HSEsol gives TlLa11Mo12N36 [C2] a net spin moment of 0.00 μB/atom.

DFT-r2SCAN predicts that Ti3Ru3PtAu [P2/m] has a net spin moment of 0.00 μB/atom.

DFT-HSE06 predicts that Ba4Al6O13 [I-43m, cubic] has a net spin moment of 0.00 μB/atom.

DFT-r2SCAN gives Ti3Au4C2 [P63/mmc, hexagonal] a net spin moment of 0.00 μB/atom.

DFT-r2SCAN gives Ta2V2Sn2C3 [C2/m, monoclinic] a net spin moment of 0.00 μB/atom.

r²SCAN+rVV10 gives ScAl7P8 [P3m1, trigonal] a net spin moment of 0.00 μB/atom.

revTPSS gives ThSi [I41/amd, tetragonal] a net spin moment of 0.00 μB/atom.

DFT-r2SCAN predicts that Cs3BiS4 [Pnma, orthorhombic] has a net spin moment of 0.00 μB/atom.

DFT-r2SCAN predicts that HfFeCo2 [P4/mmm] has a net spin moment of 1.45 μB/atom.

r²SCAN+rVV10 gives Y2Sc2C3 [I213, cubic] a net spin moment of 0.00 μB/atom.

r²SCAN+rVV10 gives Cs12Br13 [P2/m, monoclinic] a net spin moment of 0.00 μB/atom.

DFT-r2SCAN gives TiGeTe [P4/nmm, tetragonal] a net spin moment of 0.00 μB/atom.

DFT-r2SCAN predicts that Ba3O2(O2) [P4/nmm] has a net spin moment of 0.00 μB/atom.

DFT-r2SCAN predicts that CoTeSe [Pbca, orthorhombic] has a net spin moment of 0.33 μB/atom.

DFT-r2SCAN predicts that K2BaAu4 [R-3m, rhombohedral] has a net spin moment of 0.00 μB/atom.

DFT-HSE06 predicts that Zn4TeSe2S [I-42m] has a net spin moment of 0.00 μB/atom.

DFT-PBEsol predicts that LaCu3O4 [Pm-3n, cubic] has a net spin moment of 0.00 μB/atom.

DFT-r2SCAN predicts that PaFeSn [F-43m] has a net spin moment of 0.33 μB/atom.

DFT-r2SCAN predicts that LiMg2ZnInO5 [P1] has a net spin moment of 0.00 μB/atom.

r²SCAN+U predicts that CsTiCl3 [C2/m, monoclinic] has a net spin moment of 0.00 μB/atom.

HSE06+D3 predicts that WBS3 [R3m, rhombohedral] has a net spin moment of 0.00 μB/atom.

DFT-r2SCAN gives LiAu3Hf2O6 [C2/m, monoclinic] a net spin moment of 0.00 μB/atom.

r²SCAN+rVV10 predicts that ZnSe2O5 [Pbcn] has a net spin moment of 0.00 μB/atom.

DFT-r2SCAN predicts that tetragonal Fe2B [I4/mcm, tetragonal] has a net spin moment of 1.55 μB/atom. As measured, it has a saturation moment per atom of 1.27 μB (CuAl2 type).

DFT-PBEsol predicts that LaWSbO6 [P21/c, monoclinic] has a net spin moment of 0.00 μB/atom.

DFT-PBEsol gives Bi2Se [P-3m1, trigonal] a net spin moment of 0.00 μB/atom.

r²SCAN+rVV10 predicts that PbSn3(SO4)4F8 [P1, triclinic] has a net spin moment of 0.00 μB/atom.

DFT-r2SCAN predicts that ZnSeO3 [Pnma, orthorhombic] has a net spin moment of 0.00 μB/atom.

DFT-r2SCAN predicts that Pb3Ru3O11 [Pn-3, cubic] (remark: the magnetic order is undecided) has a net spin moment of 0.03 μB/atom.

DFT-r2SCAN gives Gd16Bi2O27 [C2/m, monoclinic] (remark: the magnetic order is undecided) a net spin moment of 0.31 μB/atom.

DFT-HSE06 gives PbWO4 [P21/m, monoclinic] a net spin moment of 0.00 μB/atom.

DFT-r2SCAN predicts that ZrTaN [P3m1] has a net spin moment of 0.00 μB/atom.